DFT results

HSE06 gives I on S's site in 2H-WS2 in P63/mmc (remark: this method missed its lab check) a donor level (+1/0) above E_v of 1.16 eV and a donor ionization energy (+1/0) of 0.43 eV.